1. aqueous cleavage of the Ge-H bond of GeH(GeH3)2-H (a cluster model of germanium) by HF with acetic acid, 1 M pre-complexed etchant, +3 explicit H2O, direct reaction, no adduct formed: ωB97M-V/SMD//B3LYP-D4 (remark: this method missed its lab check; ωB97M-V's barriers for Ge and SiGe are far above those from measured etch rates) Gibbs energy barrier at 25 °C (largest rise from the reactants or any minimum reached first) 134.9 kJ/mol, log10 of the Eyring rate per bond in s⁻¹ (25 °C, 1 mol/L of preassociated etchant) -10.8
2. breaking of the Si–O bond by an aqueous HF$_{2}$⁻ ion in a Si(NHSiH$_{3}$)$_{2}$(OH)-OSiH$_{3}$ cluster representing silicon oxynitride, associative pathway, 3 additional explicit waters, etchant concentration 1 mol/L: r²SCAN-D4/SMD//B3LYP-D4 (remark: this method missed its lab check) Gibbs energy barrier at 25 °C (largest rise from the reactants or any minimum reached first) 40.6 kJ/mol, log10 of the Eyring rate per bond in s⁻¹ (25 °C, 1 mol/L of etchant) 5.7
3. cleavage of the Si–Si bond in the Si cluster model Si(SiH$_{3}$)(OH)$_{2}$-SiH$_{3}$ by H$_{3}$PO$_{4}$ in water, 3 extra explicit H2O, [etchant] = 1 M, associative alternative to the lowest pathway found: ωB97M-V/SMD//B3LYP-D4 (remark: this method missed its lab check) Gibbs energy barrier at 25 °C (largest rise from the reactants or any minimum reached first) 95.3 kJ/mol
4. rupture of the B–O linkage in [B(OH)$_{3}$-OSiH$_{3}$]⁻, a molecular cluster model of borosilicate glass, on reaction with HF$_{2}$⁻ under aqueous conditions, 3 additional explicit water molecules, 1 M etchant, dissociative pathway: ωB97M-V/SMD//B3LYP-D4 (remark: this method missed its lab check; continuum solvation is poor at so high a charge) Gibbs energy barrier at 25 °C (largest rise from the reactants or any minimum reached first) 41.9 kJ/mol, log10 of the Eyring rate per bond in s⁻¹ (25 °C, 1 mol/L of etchant) 5.5, log10 of the second-order Eyring rate constant per bond in L mol⁻¹ s⁻¹ (25 °C, dilute limit) 5.5
5. HF$_{2}$⁻-mediated Ge–Sn bond scission in the GeSn model cluster Ge(OH)$_{3}$-SnH$_{3}$ in water, associative pathway, 3 additional explicit waters, etchant concentration 1 mol/L: ωB97M-V/C-PCM//B3LYP-D4 (remark: this method missed its lab check) Gibbs energy barrier at 25 °C (largest rise from the reactants or any minimum reached first) 92.3 kJ/mol, log10 of the Eyring rate per bond in s⁻¹ (25 °C, 1 mol/L of etchant) -3.4
6. aqueous Si-Si bond oxidation reaction Si(SiH$_{3}$)$_{2}$(OH)-SiH$_{3}$ + H$_{2}$O$_{2}$ (cluster model of silicon), 2 additional explicit water molecules, 1 M etchant, stepwise oxidation: PBE0-D3(BJ)/SMD//B3LYP-D4 (remark: this method missed its lab check) Gibbs energy barrier at 25 °C (largest rise from the reactants or any minimum reached first) 95.8 kJ/mol, log10 of the Eyring rate per bond in s⁻¹ (25 °C, 1 mol/L of etchant) -4.0
7. the aqueous oxidation of the Si-Si bond of Si(SiH3)(OH)2-SiH3 (a cluster model of silicon) by H2O2 with H3O⁺, 3 further explicit waters, etchant at 1 mol/L, its parts already together, multistep oxidation: PBE0-D3(BJ)/SMD//B3LYP-D4 (remark: this method missed its lab check) Gibbs energy barrier at 25 °C (largest rise from the reactants or any minimum reached first) 79.0 kJ/mol, log10 of the Eyring rate per bond in s⁻¹ (25 °C, 1 mol/L of preassociated etchant) -1.0
8. aqueous-phase Si–N bond breaking by HF in silicon nitride modeled by the SiH(OH)$_{2}$-NHSiH$_{3}$ cluster, 3 extra explicit H2O, [etchant] = 1 M, associative alternative to the lowest pathway found: LC-ωPBE-D3(BJ)/SMD//B3LYP-D4 (remark: this method missed its lab check; ωB97M-V's Si-N barriers are far below those from measured etch rates) Gibbs energy barrier at 25 °C (largest rise from the reactants or any minimum reached first) 62.4 kJ/mol